Calculated properties

formula & system & theory & remark & shortest interfacial Mo-Ru bond, adsorbate Mo to substrate Ru [Å] \\
\hline
Mo(C₆H₆)₂ on an initially clean (110) surface of RuO₂ & molecular adsorbate, areal density 0.85 nm⁻² & vdW-DF2 & partly dissociated, with a bond stretched by over 18%; at best metastable, as a reacted form is lower in r2SCAN+rVV10 & 2.56 \\